Crystal, Space group, System, Functional, Remark, E_form [eV]
cubic Ir7Ga, Fm-3m, "V_Ga^×, Ga-rich environment, 32 atoms per supercell", r2SCAN, doubtful, 2.18
rhombohedral CaMg2LaAg4, R-3m, "V_Ag^× (14-fold site), relative to the pure elements, supercell of 32 atoms", r2SCAN+D4, doubtful: it includes the strain energy of another functional's geometry, 0.56
monoclinic CuMnSeTe, Cm, "Cu_Mn^×, relative to the pure elements, supercell of 32 atoms", r2SCAN, doubtful: it includes the strain energy of another functional's geometry, 1.21
SrZn4Ge3, P4/mmm, "neutral Ge vacancy (5-fold site), 32-atom cell, from the pure elements", HSE06, doubtful: it includes the strain energy of another functional's geometry, 1.02
ScCo2In, P4/mmm, "neutral Sc-on-In antisite, 32-atom cell, from the pure elements", LDA, doubtful: it includes the strain energy of another functional's geometry, -0.47
tetragonal Pt5TlAs, P4/mmm, "V_Tl^×, relative to the pure elements, supercell of 28 atoms", optB88-vdW, doubtful: it includes the strain energy of another functional's geometry, 1.14
tetragonal Zr2PdSi2, P4/mbm, "Si_i^×, relative to the pure elements, supercell of 40 atoms", PET-MAD-S 1.6 (machine-learned potential), -, 1.54
W2TiMoTe8, Pmm2, "neutral W vacancy (site 1 of 2), 24-atom cell, from the pure elements", r2SCAN+rVV10, -, 2.65
monoclinic ordered In0.75Ga0.25Sb, C2, "Sb_i^×, relative to the pure elements, supercell of 24 atoms", vdW-DF-C09, doubtful: it includes the strain energy of another functional's geometry, 1.20
monoclinic ordered In0.75Ga0.125Al0.125N, Pm, "V_N^× (site 8 of 8), relative to the pure elements, supercell of 32 atoms", r2SCAN+rVV10, doubtful: it includes the strain energy of another functional's geometry, 1.89
Ca5Bi3O12, P-62m, "neutral Ca vacancy (9-fold site), 40-atom cell, from the pure elements", HSE06, doubtful: it includes the strain energy of another functional's geometry, 5.38
trigonal CaZnSbH, P3m1, "V_Zn^×, relative to the pure elements, supercell of 36 atoms", PBEsol, -, 1.71
hexagonal TaNi6Zn, P-6m2, "V_Ni^× (site 1 of 2), relative to the pure elements, supercell of 24 atoms", HSE06, doubtful: it includes the strain energy of another functional's geometry, 1.48
hexagonal Ti3Ni3Ge2Si, P-62m, "Si_Ni^×, relative to the pure elements, supercell of 27 atoms", MACE-MPA-0 (machine-learned potential), -, 0.75
orthorhombic ordered AgSn0.5Si0.5Te2, Fmm2, "Ag_Sn^×, relative to the pure elements, supercell of 32 atoms", PET-OMat-S (machine-learned potential), -, 0.24
V2SnO6, P-31m, "neutral Sn interstitial, 27-atom cell, from the pure elements", AM05, doubtful: it includes the strain energy of another functional's geometry, 6.69